Calculated properties

Crystal, Case, Method, Remark, Result
tetragonal Ga2AsP(100) [zincblende (110)] on an orthorhombic InS(100) substrate, -, r2SCAN+rVV10, -, interface separation energy 0.64 J/m^2; shortest distance across the interface 2.29 Å; interfacial dipole shift -0.22 eV
Cu(111) on WB(112) (α-MoB type), -, r2SCAN+rVV10, -, work of interfacial separation per unit area 3.42 J/m^2; work of adhesion (lesser of the work of separation and twice the metal surface energy) 3.42 J/m^2; contact angle 32 deg; interlayer distance at the interface 1.71 Å
a-Ca0.7Al0.3O0.84N0.21 on GaN, -, r2SCAN with hybrid band edges, a learned potential made the glass, valence-band offset ΔE_v (barrier for holes from the semiconductor into the insulator) -0.525 eV
SrZr0.5Ti0.5O3/KNb0.25Sb0.75O3 on KNb0.25Sb0.75O3(001), -, a dielectric-dependent hybrid+SOC, -, valence band offset (first layer relative to the second layer) 0.455 eV; calculated energy gap of the first layer 4.572 eV; calculated energy gap of the second layer 3.201 eV
Au(001) on GeO2(100) (rutile structure), -, r2SCAN+rVV10, this method failed a lab check: a work of adhesion's change between two substrates, work of interfacial separation per unit area 0.53 J/m^2; work of adhesion (lesser of the work of separation and twice the metal surface energy) 0.53 J/m^2; contact angle 128 deg
hexagonal WC(10-11) on a rhombohedral GeSb2Te4(0001) substrate, -, r2SCAN+rVV10, this method failed a lab check: work of separation, interface separation energy 1.40 J/m^2
Al substituting for Si at the PdSi(001)/Si(111) interface, areal density 1.3 × 10¹⁴ cm⁻², HSE, an idealized interface; the same calculation in r2SCAN failed its lab check, "energy change on moving the impurity from the main interface site to a substitutional site in the silicon interior 2.23 eV; relative energy (Si site in the 3rd Si atomic layer vs. main interface site) 1.85 eV; relative energy for Si-site substitution in the fourth PdSi atomic layer (main interface site = 0) 0.00 eV; E(Si site, bulk PdSi) − E(main interface site) 0.12 eV"
a-Ti0.7Hf0.3O2 on GaN, -, r2SCAN with hybrid band edges, a learned potential made the glass; this method failed a lab check: barrier for electrons, conduction-band offset ΔE_c (insulator minus the semiconductor) 0.823 eV
cubic Pd3Sn(100) contact on tetragonal Cu2WS4(001), -, r2SCAN+rVV10 with HSE06 band edges, this method failed a lab check: a barrier's change between two metals on one substrate, Schottky barrier height for electrons 0.73 eV; Schottky barrier height for holes 1.57 eV
MoTeS on SnSe2, -, r2SCAN+rVV10 with HSE06 band edges, -, conduction band offset (top layer relative to the bottom layer) 0.313 eV
"Er5Si3/Si(111) contact, with interfacial P", -, r²SCAN, -, energy per unit interface area -0.06 J/m^2
Al3Sc(111) on Nb-terminated Nb2AlC(0001) (211 MAX type), -, r2SCAN+rVV10, -, work of interfacial separation per unit area 3.91 J/m^2; work of adhesion (lesser of the work of separation and twice the metal surface energy) 3.00 J/m^2; contact angle 0 deg; interlayer distance at the interface 2.41 Å
Ga/BP(001) contact, -, r²SCAN, -, energy per unit interface area 0.92 J/m^2
a-Zr0.8Hf0.2O2 on Si, -, r²SCAN, a learned potential made the glass; this method failed its lab check, density of the dielectric 6.106 g/cm^3; high-frequency dielectric constant of the insulator 4.510
B substituting for Si at the TiSi(010)/Si(110) interface, areal density 1.59 × 10¹⁴ cm⁻², HSE, an idealized interface; the same calculation in r2SCAN failed its lab check, electron SBH 0.45 eV; p-type Schottky barrier height 0.70 eV
"a-HfO2 with a crystalline HfZrN2 overlayer, interfacial oxygen 4.5 nm⁻²", -, r²SCAN, a learned potential made the glass; this method failed its lab check, effective work function of the metal on the dielectric 4.065 eV